First-principles data

- Si(100)-(2×1) with one Si–NH2 and one Si–H per dimer and all Si–NH2 sites along the same edge of the row, reaction N-H* + MoOCl4 → N-MoOCl3* + HCl, 1.18 nm² periodic slab, gas held at 10 Pa: transition-state theory on optB88-vdW//r2SCAN+rVV10 (remark: r2SCAN+rVV10 missed its lab check on sticking probabilities; the adsorbed by-product has given its proton to another atom; the path was followed in a higher electronic state) decadic logarithm of the reverse reaction rate constant, k in s⁻¹, at 250 °C 5.3
- hydroxylated monoclinic ZrO2(-111), with 4.5 bridging OH per nm², reaction Ru(acac)2(CO)2 → Ru(acac)(CO)2* + acac* (Ru(acac)2(CO)2 = bis(acetylacetonato)dicarbonylruthenium), 1.33 nm² cell, gas at 10 Pa: transition-state theory on rev-vdW-DF2//r2SCAN+rVV10 (remark: this method missed its lab check on sticking probabilities; a higher saddle may lie on the way) decadic logarithm of the reverse reaction rate constant, k in s⁻¹, at 250 °C 0.8
- a-HfO2 with an OH site density of 6.7 sites/nm², reaction [C6H4N3]* + HfCp(NMe2)3 → NMe2* + [C6H4N3]Hf(C5H5)(NMe2)2* (HfCp(NMe2)3 = (cyclopentadienyl)tris(dimethylamido)hafnium) at a full inhibitor layer of benzotriazole (bound by benzotriazole + OH* → C6H4N3* + H2O; 4.2 per nm²), 1.19 nm² periodic slab, gas held at 10 Pa: transition-state theory on optB88-vdW//r2SCAN+rVV10 (remark: not checked against measurements; a higher saddle may lie on the way; a product has no bond to the surface, and might desorb; from a constrained structure, not a true saddle; one patch of a glass that a learned potential made; with estimated vibrations) decadic logarithm of the reverse reaction rate constant, k in s⁻¹, at 250 °C -11.1
- hydroxylated wurtzite ZnO(0001), with 5.6 bridging OH per nm², reaction Hf(NMe2)4 → Hf(NMe2)3* + NMe2* (Hf(NMe2)4 = tetrakis(dimethylamido)hafnium) at a full inhibitor layer of (dimethylamino)trimethylsilane (bound by SiMe3(NMe2) + H* → SiC3H9* + C2H7N; 2.8 per nm²), 1.44 nm² cell, gas at 10 Pa: transition-state theory on r2SCAN+rVV10 (remark: not checked against measurements; an unconfirmed saddle; in the adsorbed product the ligand only bridges to the surface; the polar slab has an unscreened field; with estimated vibrations) decadic logarithm of the reverse reaction rate constant, k in s⁻¹, at 250 °C 2.2
- bare (110) face of tungsten, reaction MoCl5 → MoCl4* + Cl* at a full inhibitor layer of (3-aminopropyl)triethoxysilane (bound by APTES → SiC7H18NO2* + C2H5O*; 1.3 per nm²), 1.48 nm² periodic slab, gas held at 10 Pa: transition-state theory on r2SCAN+rVV10 (remark: not checked against measurements; from a constrained structure, not a true saddle; other bonds change too; the reference layer relaxed to a lower form; with estimated vibrations) decadic logarithm of the reverse reaction rate constant, k in s⁻¹, at 400 °C 10.3
- bare (111) face of copper, reaction Al(iBu)3 → C12H26Al* + H* (by C-H scission; Al(iBu)3 = triisobutylaluminium) at a full inhibitor layer of aniline (bound by aniline → C6H6N* + ½ H2; 5.4 per nm²), 1.48 nm² periodic slab, gas held at 10 Pa: transition-state theory on r2SCAN+rVV10 (remark: not checked against measurements; a surface atom is drawn up, over an unknown barrier; an unconfirmed saddle; other bonds change too; with estimated vibrations) decadic logarithm of the reverse reaction rate constant, k in s⁻¹, at 250 °C 6.1
- bare (110) face of molybdenum, reaction Mo(cht)(CO)3 → Mo(cht)(CO)2* + CO* (Mo(cht)(CO)3 = tricarbonyl(cycloheptatriene)molybdenum) at a full inhibitor layer of acetic acid (bound by AcOH → C2H3O* + O* + ½ H2; 3.9 per nm²), 1.54 nm² periodic slab, gas held at 10 Pa: transition-state theory on optB88-vdW//r2SCAN+rVV10 (remark: not checked against measurements; a spectator ligand has slipped on or left its metal; a structure isn't fully relaxed; from a constrained structure, not a true saddle; the top may be a constrained point on the way into the layer; with estimated vibrations) decadic logarithm of the reverse reaction rate constant, k in s⁻¹, at 250 °C 2.7
- bare (0001) face of ruthenium, reaction Hf(NMe2)4 → C8H23HfN4* + H* (by C-H scission; Hf(NMe2)4 = tetrakis(dimethylamido)hafnium) at a full inhibitor layer of 1,3-diisopropylimidazol-2-ylidene (bound by IiPr → C9H15N2* + ½ H2; 1.9 per nm²), 1.57 nm² periodic slab, gas held at 10 Pa: transition-state theory on optB88-vdW//r2SCAN+rVV10 (remark: not checked against measurements; a product has no bond to the surface, and might desorb; with estimated vibrations) decadic logarithm of the reverse reaction rate constant, k in s⁻¹, at 250 °C 6.7